DFT results

Formula & Space group & System & Functional & Remark & Result \\
\hline
reaction Ru(C6H6)(chd)* + O* → Ru(C6H6)* + cyclo[CH(O)CH2CH2CHCHCH]* on Ru(0001) precovered with 7.5 O per nm² & - & 1.59 nm² cell, chd: 1,3-cyclohexadiene & harmonic transition-state theory on RPBE//rev-vdW-DF2 & only an estimate, as no saddle converged; may be too fast, as any rise to the separated fragments isn't counted & log10 of the forward rate constant in s⁻¹ (200 °C, per site at unit coverages) -42.9; log10 of the forward rate constant in s⁻¹ (300 °C, per site at unit coverages) -33.3; log10 of the forward rate constant in s⁻¹ (400 °C, per site at unit coverages) -26.5 \\
the gas-phase reaction Ti(SiH3)(NMe2)3 → Ti(SiH3)(NMe2)2 + NMe2 & - & - & PBE0-D3(BJ) & not checked against measurements & bond dissociation enthalpy at 298 K 337.8 kJ/mol; reaction entropy at 298 K and 1 bar 223 J/(mol K) \\
reaction Rh(hfac)(CO)2(g) + 3 (CH3)2NNH2(g) → Rh(s) + 3 CH3NCH2(g) + 3 HCN(g) + 4 CO(g) + 1/2 H2(g) + 6 HF(g) & - & hfac: hexafluoroacetylacetonate & ωB97M(2) with measured sublimation enthalpies & the same calculation in ωB97M-V missed its lab check & reaction enthalpy at 298 K 2.48 eV \\
wurtzite-type Al₀.₇₅Sc₀.₂₅N containing Si at 6.25% of cation sites and charge-balancing cation vacancies at 2.08% of cation sites & - & (0001)-oriented film at +3% biaxial strain, single Al₃₂Sc₁₂Si₃N₄₈ special quasirandom structure & r2SCAN meta-GGA & the same calculation in r2SCAN+rVV10 missed its lab check & optical permittivity perpendicular to c 4.85; optical permittivity along c 5.08 \\
the gas-phase dissociation MoO2HCl → Mo(O)HCl + O & - & - & r2SCAN-D4//ωB97X-D3(BJ) & not checked against measurements & bond dissociation energy at 0 K 6.56 eV \\
amorphous In-Ga-Zn oxide (In:Ga:Zn = 1:1:2) & - & In atom (bonded to 6 O; 3.52 Å from the defect) at an O vacancy holding one H (charge -1; as H on metal; the missing O was bonded to 2 Ga and 1 Zn; nearest metals Ga at 1.6 Å, Zn at 2.0 Å, In at 3.0 Å, Zn at 3.2 Å and Zn at 3.4 Å) & HSE06 on r2SCAN geometries & such values missed their lab check, which had only other elements; a learned potential made the glass; it may ionize in a larger cell; metals trap two of the electrons, and in HSE06 such forms are almost never as stable as charge +1; includes a lasting rearrangement of the glass & quadrupole coupling C_Q of ¹¹⁵In 204 MHz \\
LiPd & P-6m2 & - & r2SCAN + Boltzmann transport with electron-phonon scattering & this method missed its lab check on Hall coefficients for a constant mean free path; so anisotropic that a polycrystal's value can lie far from the mean & ordinary weak-field Hall coefficient at 295 K (negative if electron-like) (field along a) -1.69 ×10⁻¹⁰ m³/C; ordinary weak-field Hall coefficient at 295 K (negative if electron-like) (field along c) -1.18 ×10⁻¹⁰ m³/C; ordinary weak-field Hall coefficient at 295 K (negative if electron-like) (averaged over directions) -1.52 ×10⁻¹⁰ m³/C; phonon-limited Hall mobility at 295 K (from the means over directions) 50 cm²/(V s) \\
clean β-Si₃N₄(0001) slab & - & Cl atom (in ClH2Si; bonded to Si, and to Si of the surface) of reacted SiH2Cl2 (split into ClH2Si (on N and Si) and Cl (on Si)), surface coverage 0.67 nm⁻² & r2SCAN on r2SCAN+rVV10 geometries & the surface is metastable, as it has a lower form; other products may be lower & Bader charge of Cl (ground state) -0.76 e; Bader charge of Cl (with the core hole, counting its charge) -0.05 e; adsorbate's gain of Bader electrons with the core hole (which overstates the charge transfer) 0.24 \\
Cl at the Σ9 (114)[1-10] symmetric tilt grain boundary in fcc Ir & - & one solute atom per 1.25 nm² & DFT (PBEsol) & only its sign in r2SCAN was checked against measurements; the parted cell's thin grains changed as it relaxed & Rice-Wang change in the work of separation per solute atom (negative if embrittling) (solute at its most stable site on either fracture surface) -4.47 eV \\
α-cristobalite SiO2(101) with 2.4 OSiMe3 and 2.4 OH per nm² & - & surface Si atom (bonded to O and 2 C, and to F of the adsorbate; 1.5 Å below the adsorbate-free surface's top heavy atom) beside reacted F2 (split into F (on Si) and CH3F (with CH3 from the slab, with no bond to the surface)), coverage 0.61 per nm² & HSE06 ΔSCF on r2SCAN+rVV10 geometries & its lab check passed, but had no case like this; one of several forms of this termination; other products may be lower & core-level Si 2p3/2 binding energy (from the vacuum level of the adsorbate-free surface, calibrated to one measured line) 106.99 eV; core-level Si 2p3/2 binding-energy shift (relative to the substrate's own line) -0.88 eV \\
Li2PtIn & F-43m & - & TASK & not checked against measurements & Fermi surface area summed over both spins 31.8 Å⁻²; mean Fermi velocity 10.7 ×10⁵ m/s; density of states at the Fermi level 0.315 states/(eV atom) \\
the aqueous equilibrium [Ru(H2O)6]³⁺ + H2NSO3⁻ ⇌ [Ru(H2NSO3)(H2O)5]²⁺ + H2O & - & ligand, in any protonation state: sulfamate & PBE0-D3(BJ)/SMD//B3LYP-D4 with 12 explicit outer waters & the same calculation in ωB97M-V/SMD missed its lab check; the method's mean absolute error on like measurements is 2.2 log units & log10 of the binding constant at 25 °C 7.3 \\
amorphous multicomponent oxide with In, Ga and Zn cations in a mole ratio of 5:1:3 & - & random atom, without defects & HSE06 ΔSCF on r2SCAN geometries & not checked against measurements; a learned potential made the glass & core-level Zn 2p binding-energy shift (relative to its element's mean in the defect-free film, mean over 8 sites) -0.07 eV; core-level Zn 2p binding-energy shift (relative to its element's mean in the defect-free film, lowest of 8 sites) -0.42 eV; core-level Zn 2p binding-energy shift (relative to its element's mean in the defect-free film, highest of 8 sites) 0.58 eV; scatter (1σ) of the core-level Zn 2p binding-energy shift (over 8 sites) 0.31 eV \\
InGaZnO4 & P2/m & W on In's site next to a vacancy of Ga, with its cations ordered, in its lowest form at each charge & DD-r2SCAN & the supercell may bias an open shell's anisotropy; not checked against measurements & lowest principal value of the elastic dipole (positive if it expands the crystal) (charge +2, Fermi level at the valence band top) -0.7 eV; middle principal value of the elastic dipole (positive if it expands the crystal) (charge +2, Fermi level at the valence band top) 2.9 eV; highest principal value of the elastic dipole (positive if it expands the crystal) (charge +2, Fermi level at the valence band top) 11.5 eV \\
hydrogen interstitial close to the amorphous ZrO₂/amorphous SiO₂ interface & - & d = 4.6 Å from interface 1 into a-ZrO₂, bonding: 1 O (q = +1), 3 Zr (q = -1) & HSE06 hybrid DFT & one site in one model & net spin moment (charge state +1) 0.00 μB; length of the H atom's shortest bond, to O (charge state +1) 0.968 Å; intrinsic atomic orbital (IAO) charge of the H atom (charge state +1) 0.40 e \\
Hf₀.₅Zr₀.₅O₂ (Pca2₁) doped with C at 3.12% of the cation sublattice & - & stress-free, one Zr₁₆Hf₁₅CO₆₄ SQS, monodomain, 1 = long axis, 3 = polarization direction with fluorite as the nonpolar reference & r2SCAN+rVV10 & not checked against measurements & elastic constant C44 85 GPa; elastic constant C55 87 GPa; elastic constant C66 121 GPa \\
bilayer of α-In2Se3-type Ga2S3 (fourfold side up) on α-In2Se3-type Ga2S3 (fourfold side down) in AbBcA CaBbC stacking & - & stacking order: bottom → top, anions: uppercase & r2SCAN+rVV10 & not checked against measurements & energy relative to AbBcA BcAaB stacking 4.14 meV per unit cell; interlayer spacing between the facing atomic planes 3.174 Å; interlayer shear mode of rigid layers 15.0 cm-1; interlayer breathing mode of rigid layers 29.1 cm-1 \\
zincite (ZnO) & - & point defect N_O, total magnetic moment 1 μB for q = 0 and 0 μB for q = -1 & DD-r2SCAN & this level is far from its measurements; from an extrapolated curve; such barriers missed their lab check, and real ones can be far lower & classical capture barrier from the configuration-coordinate curves (hole capture at charge -1) 0.68 eV \\
amorphous HfO₂ with 6.7 OH/nm² & - & reaction O-H* + Hf(OtBu)4 → O-Hf(OtBu)3* + tBuOH (Hf(OtBu)4 = tetrakis(tert-butoxo)hafnium) at a full inhibitor layer of (dimethylamino)trimethylsilane (bound by SiMe3(NMe2) + H* → SiC3H9* + C2H7N; 2.5 per nm²), 1.19 nm² surface unit cell, gas-phase pressure of 10 Pa & transition-state theory on optB88-vdW//r2SCAN+rVV10 & not checked against measurements; a surface atom is drawn up, over an unknown barrier; crowded by its periodic images; from a constrained structure, not a true saddle; one patch of a glass that a learned potential made; the top may be a constrained point on the way into the layer; with estimated vibrations & log10 of the net rate per site in s⁻¹, ignoring competing reactions (150 °C) -7.4; log10 of the net rate per site in s⁻¹, ignoring competing reactions (250 °C) -7.6; log10 of the net rate per site in s⁻¹, ignoring competing reactions (350 °C) -7.7 \\
diamond cubic Si & Fd-3m & B on Si's site next to interstitial Fe, charge +1, spin 2, about Cs symmetry, nucleus: Fe with 1 B at 2.17 Å and 9 Si at 2.44 to 2.87 Å, part of the defect and with the most spin & HSE06 hybrid DFT & transition-metal guests' couplings missed their lab check; the orbital term is left out, and may be large & principal ⁵⁷Fe hyperfine value (smallest in size) -6.56 MHz; principal ⁵⁷Fe hyperfine value (middle in size) -13.1 MHz; principal ⁵⁷Fe hyperfine value (largest in size) -19.3 MHz; core-polarization part of the isotropic ⁵⁷Fe hyperfine coupling -25.9 MHz \\
ZrO₂ (Pca2₁) & - & (111) film, ε_biax = -3%, homogeneous ferroelectric switching, layer-swapping path (polar to spacer, spacer to polar) & r2SCAN+rVV10 & - & volume per cation site (at the transition state) 33.29 Å³; calculated band gap (at the transition state) 4.55 eV \\
gaseous SnCl(OH)3 & - & name: chlorotrihydroxotin & binary-encounter-Bethe (BEB) theory on Hartree-Fock orbitals with an ωB97M-V threshold & not checked against measurements & peak total electron-impact ionization cross section 11.0 Å²; electron energy at the peak of the ionization cross section 84 eV \\
the reaction Mo(PhEt)2(g) + 1/4 (CH3)3CNH2(g) → Mo(s) + 11/2 CH3CCH(g) + 1/4 CH3CN(g) & - & PhEt: ethylbenzene & r2SCAN+rVV10//rev-vdW-DF2 & this method missed its lab check, putting depositions too far uphill & electronic reaction energy 10.94 eV; reaction free energy with each gas at 1 bar (200 °C) 6.21 eV; reaction free energy with each gas at 1 bar (300 °C) 5.33 eV; reaction free energy with each gas at 1 bar (400 °C) 4.46 eV \\
gas-phase reaction Ba(acac)2 → Ba(acac) + acac & - & acac: acetylacetonato & a collision-limit estimate on CCSD(T)//PBE0-D3(BJ) & not checked against measurements & log10 of an upper bound on the high-pressure rate constant in s⁻¹ (200 °C) -31.7; log10 of an upper bound on the high-pressure rate constant in s⁻¹ (300 °C) -22.6; log10 of an upper bound on the high-pressure rate constant in s⁻¹ (400 °C) -16.3 \\
bare NiAl(110) surface & - & surface Ni atom (bonded to 6 Al and 4 Ni, and to Si of the adsorbate; 0.1 Å below the adsorbate-free surface's top heavy atom; one of 2 alike) beside intact adsorbed SiCl2, surface coverage 1.08 nm⁻² & PBEsol ΔSCF on r2SCAN+rVV10 geometries & its lab check passed, but had no case like this & core-level Ni 2p3/2 binding energy (from the Fermi level, calibrated to one measured line) 853.12 eV; core-level Ni 2p3/2 binding-energy shift (relative to the substrate's own line) 0.25 eV \\
HfO₂:(Sc,Nb) in the polar Pca2₁ phase, on 12.5% and 12.5% of cation sites respectively & - & stress-free, one Hf₂₄Sc₄Nb₄O₆₄ SQS, monodomain, 1 = long axis, 3 = polarization direction with fluorite as the nonpolar reference & HSE06 hybrid DFT & not checked against measurements & piezoelectric constant e33 -1.43 C/m²; piezoelectric constant e31 -2.64 C/m²; piezoelectric constant e32 -1.75 C/m²; piezoelectric constant e15 -0.49 C/m²; piezoelectric constant e24 0.58 C/m² \\
wurtzite AlN co-doped with Zn (8.33% of cation sites) and Ti (8.33% of cation sites) & - & (0001)-oriented film at -1% biaxial strain, single Al₄₀Zn₄Ti₄N₄₈ special quasirandom structure & r2SCAN+rVV10 & - & mean Born effective charge of Al (perpendicular to c) 2.59 e; mean Born effective charge of Al (along c) 2.74 e; mean Born effective charge of Zn (perpendicular to c) 1.74 e; mean Born effective charge of Zn (along c) 2.05 e; mean Born effective charge of Ti (perpendicular to c) 3.40 e; mean Born effective charge of Ti (along c) 4.04 e \\
orthorhombic NiSi & Pnma, No. 62 & point defect Co_Ni & DFT (PBEsol) & not checked against measurements & lowest principal value of the elastic dipole (positive if it expands the crystal) -1.7 eV; middle principal value of the elastic dipole (positive if it expands the crystal) -1.6 eV; highest principal value of the elastic dipole (positive if it expands the crystal) 0.0 eV \\
gas-phase dissociative electron attachment e⁻ + MoMeF3 → MoMeF2 + F⁻ & - & - & ωB97M-V//ωB97X-D3(BJ) & not checked against measurements & thermochemical threshold energy at 0 K 1.72 eV \\
monoclinic Ru1 Sc2 Si2 & C2/m, No. 12 & r2SCAN-optimized geometry with lattice parameters b < c < a & LAK & - & mean Fermi velocity 2.51 ×10⁵ m/s \\
the gas-phase dissociative electron attachment e⁻ + RuH2Cl → RuHCl⁻ + H & - & - & PBE0-D3(BJ)//ωB97X-D3(BJ) & not checked against measurements; a species has a lower, rearranged form & thermochemical threshold energy at 0 K 0.30 eV \\
amorphous HfO₂ film on amorphous In₂O₃ & - & Hf atom (bonded to 6 O at 1.96 to 2.47 Å; 3.4 Å from the defect's centre; 1.0 Å into the amorphous HfO2 from the interface) at an O vacancy with added NH (charge +2; 1.3 Å into the amorphous In2O3 from the interface) in a stack & HSE06 ΔSCF & atoms' shifts narrowly missed their lab check; one small model of the interface; includes a wider rearrangement of the stack; the frozen core made Hf's shifts 21% too large in test molecules & core-level Hf 4f binding-energy shift (relative to the same atom without the defect) 0.24 eV \\